DFT results

With r²SCAN, we obtain for the (110) surface of ScPd5Zn4 [P4/mmm] (9.0 Å film) a surface energy of 1.16 J/m2.
Calculations on Y6NiBr10 [P-1] with r2SCAN+rVV10 yield a formation energy from the elements of -2.00 eV atom⁻¹.
Calculations on InGaP2 [R-3m] with MACE-MPA-0 (machine-learned potential) yield an average volume per atom of 23.4 Å³/atom.
With r²SCAN, we obtain for a neutral vacant C site (VC) (next to 4 Nb and 2 Ti) in monoclinic C3Nb4TaTi [#8] (36-site supercell) a density of states N(E) averaged over approximately EF ± 0.4 eV of 0.450 states/eV per atom.
With HSE06, we obtain for the (100) surface of Pt5NiGeSi2 [I-4m2] (3.9 Å film) (remark: doubtful: it includes the strain energy of another functional's geometry) a surface energy of 1.42 J/m2.
With r²SCAN, we obtain for tetragonal Co4RuZr5 [#123] a computed energy band gap of 0.00 eV.
Calculations on a (110) slab of tetragonal Te4Ti [#124] (thickness t = 9.1 Å) with MACE-MPA-0 (machine-learned potential) yield a surface energy of 0.16 J/m2.
With HSE06, we obtain for a Sb-for-Zn substitution (SbZn) in wurtzite SZn [#186] (with 25% antimony) (remark: doubtful) a net spin magnetic moment per cell of 0.125 μB and a largest local magnetic moment (spin contribution) of 0.035 μB.
With HSE06, we obtain for a (001) slab of tetragonal CuMgP [#129] (thickness t = 18.3 Å) an ionization potential of 3.27 eV.
Calculations on an Al-for-Li substitution (AlLi) in alpha-Li2O (1-in-32 replacement) with MS1 (remark: doubtful: it includes the strain energy of another functional's geometry) yield a substitution energy of 5.84 eV.
With EAM (force field), we obtain for monoclinic Co5Fe2NiPt [#8] a modulus of rigidity (Hill average) of 46.61 GPa, a Young's modulus (Voigt–Reuss–Hill average) of 128.4 GPa, a maximum zone-centre vibrational frequency of the computational cell of 298.7 cm⁻¹, an energy relative to the composition-weighted average of Fe2PtNi6 and Fe2PtCo6 in their C2/m forms of -0.038 meV atom⁻¹, a Poisson's ratio from the Hill-averaged bulk and shear moduli of 0.377 and an aggregate compressional wave velocity VP of 4.705 km/s.
Calculations on a S-for-Br substitution (SBr) in a sheet of Br2SeSr2 (1-in-14 replacement) with HSE03 (remark: doubtful) yield an ionization potential of 7.15 eV.
Calculations on triclinic CoInTi2 [#2] with r²SCAN yield an average volume per atom of 16.7 Å³/atom.
With r²SCAN, we obtain for Mn2Au10AlIn [I4/mmm] an average volume per atom of 18.5 Å³/atom.
Calculations on SbNSe [P21/c] with HSE06+D3(BJ) (remark: doubtful: it includes the strain energy of another functional's geometry) yield a formation energy from the elements of -0.01 eV atom⁻¹.
With PBEsol, we obtain for a (010) slab of orthorhombic Cd2S3Zn [#31] (thickness t = 12.1 Å) an ionization potential of 5.91 eV.
With vdW-DF3-opt2, we obtain for Zn substituting for Cd in Cs2CdS2 [Ibam] (1 in 6) (remark: doubtful: it includes the strain energy of another functional's geometry) a substitution energy of -0.30 eV.
Calculations on a (001) slab of B20 AlPt [#198] (thickness t = 9.7 Å) with vdW-DF2 yield a WF of 4.49 eV.
With WC, we obtain for monoclinic Cd3Hg4STe6 [#8] a computed energy of the lowest unoccupied state relative to the highest occupied state of 0.035 eV.
With r2SCAN+SOC, we obtain for a (010) slab of monoclinic Au2In2Sn [#11] (thickness t = 4.7 Å) a WF of 4.37 eV.
With r²SCAN, we obtain for a (100) slab of tetragonal SbZn2Zr [#119] (thickness t = 6.0 Å) a density of states N(E) averaged over approximately EF ± 0.2 eV of 0.447 states/eV per atom.
With PBEsol+SOC, we obtain for tetragonal NpPd2Si2 [#139] (remark: not the ground state) a computed energy band gap of 0.00 eV.
With r²SCAN, we obtain for SrAu2SnSe4 [I222] a lowest q = 0 optical phonon frequency ν_opt (minus sign if imaginary) of 26.81 cm⁻¹.
Calculations on the (11-20) surface of GaBN2 [P3m1] (5.7 Å film) with PBEsol yield a surface energy of 0.38 J/m2.
Calculations on tetragonal Al4Co3Cu [#123] with MACE-MPA-0 (machine-learned potential) yield an incompressibility of 172 GPa.
Calculations on rhombohedral C2TaTi [#166] with r²SCAN yield a density of states N(E) averaged over approximately EF ± 0.4 eV of 0.265 states/eV per atom.
Calculations on Sn substituting for As in Na3AsSe3 [R3c] (1 in 4) with WC (remark: doubtful: the moment doesn't fit the electron count, so bands are partly filled on this k-mesh) yield a net spin magnetic moment per cell of 0.750 μB and a largest local magnetic moment (spin contribution) of 0.118 μB.
Calculations on the neutral H interstitial (H_i) in monoclinic BiBr5Sr4 [#12] (30-site supercell) with r²SCAN yield a computed max. energy gap near EF of 1.704 eV and a computed energy of the lowest unoccupied state relative to the highest occupied state of 0.000 eV.
With AK13, we obtain for orthorhombic B3Ba2LiN6Sr2 [#69] a computed energy band gap of 3.81 eV.
Calculations on tetragonal CeGe2Ni2 [#139] with PET-OMat-S (machine-learned potential) yield an average volume per atom of 16.7 Å³/atom.
Calculations on triclinic C3GeSi3Sn [#1] with TASK yield a density of states N(E) averaged over approximately EF ± 0.4 eV of 0.102 states/eV per atom.
With PBEsol+DMFT, we obtain for cubic Fe12Pd3Pt [#229] a computed energy band gap of 0.00 eV.